DFT results

Q: What does r2SCAN give for Zn4ZrHf (space group F-43m)?
A: The sizes of spin moments (with spin-orbit coupling, Hf) is 0.59 μB, the sizes of spin moments (with spin-orbit coupling, Zr) is 0.73 μB and the net spin moment (with spin-orbit coupling) is 2.16 μB per formula unit.

Task: estimate the r2SCAN+U result for MnCmTeO6 (space group C2/c).
Answer: sizes of spin moments (with spin-orbit coupling, Mn) 3.37 μB and sizes of spin moments (with spin-orbit coupling, Cm) 6.25 μB

Task: estimate the r2SCAN+rVV10 result for NpIn3La2Te6 (space group C2/m).
Answer: sizes of spin moments (with spin-orbit coupling, Np) 3.71 μB

Task: estimate the r2SCAN+rVV10 result for VLaSb3 (space group Pbcm).
Answer: sizes of spin moments (with spin-orbit coupling, V) 2.05 μB